At the r2SCAN+rVV10 level, the (10-11) surface of HfNiSi in R-3m (3.5 Å film) shows a surface formation energy of 2.15 J m-2.

According to r²SCAN, the (100) surface plane of Pd7Ni5 in C2/m (t_film = 16.3 Å) has a surface formation energy of 1.74 J m-2.